First-principles data

With MACE-MPA-0 (machine-learned potential), we obtain for Li$_2$HfO$_3$ (lithium hafnate) (space group No. 71) an E − E(C2/c ordering) of 7.745 meV/atom.